Crystal  Space group  Case  measured  Theory  Remark  Surface energy per unit area [J/m2]
rhombohedral Ca₃Y₃Ni₄Al₆O₂₄  R3̄c, #167  (101̄1) facet  -  r2SCAN  may be polar  1.61
rhombohedral Th₃BiSb₃  R3c, #161  (022̄1) facet  -  r2SCAN+rVV10  may be polar  1.15
tetragonal Fe₂NiGa₄  I4/mmm, #139  (112) facet  -  r2SCAN  -  1.63
monoclinic Ge  P2₁, #4  (010) facet  Ge (Fd-3m): surface energy 1.06 J/m² ({111} implied)  r2SCAN  -  0.84
Li2MnSn3O8  R-3m  (0001) surface  -  r2SCAN+U  -  0.84
tetragonal FeGa  P4/mmm, #123  (101) facet  -  r2SCAN  -  1.16
triclinic SbBr₂Cl₉  P1̄, #2  (111̄) facet  -  r2SCAN+rVV10  perhaps lowered by a distortion  0.14
monoclinic Co₃NiIr₅Pt  Pm, #6  (101) facet  -  r2SCAN  -  2.29
CoNiB  Pnma  (210) surface  -  r2SCAN  -  2.35
BaHg2(AsO4)2  R-3  (01-15) surface  -  r2SCAN  -  0.41
orthorhombic Cs₃AgI₂  Cmcm, #63  (010) facet  -  r2SCAN  -  0.07
monoclinic Tl₆Se₂S  C2/m, #12  (101̄) facet  -  r2SCAN+rVV10  -  0.28
V12Cu3Ga4AlN4  R3  (2-1-13) surface  -  PBEsol  -  2.80
orthorhombic VSe₅  Cmcm, #63  (010) facet  -  r2SCAN+rVV10  -  0.15
tetragonal Na₂ZnSnO₄  I4̄2m, #121  (110) facet  -  r2SCAN  may be polar  1.41
cubic PdPt₇  Fm3̄m, #225  (111) facet  -  r2SCAN  -  1.68
tetragonal Li₁₄ZnSn  P4/mmm, #123  (102) facet  -  r2SCAN  -  0.53
monoclinic CuPd₂F₆  P2₁/c, #14  (102̄) facet  -  r2SCAN+rVV10  -  0.73
cubic La₃Rh₃Sb₄  I4̄3d, #220  (321) facet  -  r2SCAN  -  0.90
monoclinic Si₃B₂₂C₄  Cm, #8  (111) facet  -  r2SCAN  may be polar  2.61
tetragonal Cu₃AlTe₄  I4̄2m, #121  (001) facet, another cut  -  r2SCAN+rVV10  -  0.99
rhombohedral KFeO₂  R3, #146  (112̄3) facet  -  r2SCAN  may be polar  0.67
tetragonal NiTh₄N₄  I4/mmm, #139  (001) facet, no spin  -  r2SCAN  -  1.19
W2B  I4/mcm  (312) surface  -  PBEsol  -  3.67
tetragonal VMn₄B₃  I4/mcm, #140  (100) facet  -  r2SCAN  -  2.69
monoclinic Ca₂MnAl₃  C2, #5  (001) facet  -  r2SCAN  -  1.01
monoclinic Y₂MgSe₄  C2/m, #12  (112) facet  -  r2SCAN+rVV10  -  0.57
VNiSi  P-62m  (10-10) surface  -  r2SCAN  -  2.76
orthorhombic CoNiGe  Pnma, #62  (013) facet  -  r2SCAN  -  1.45
A15 Nb₃Te  -  (210) facet  -  r2SCAN  -  1.90
tetragonal Ti₄MnIn₂Al  P4/mmm, #123  (201) facet  -  r2SCAN  -  1.66
orthorhombic BiNbReO₆  Pna2₁, #33  (210) facet  -  r2SCAN  -  1.00